{"compound": "MgTaRh2", "space_group": "P4/mmm", "system": "(110) surface, 8.6 Å film", "method": "HSE06", "WF [eV]": 4.52}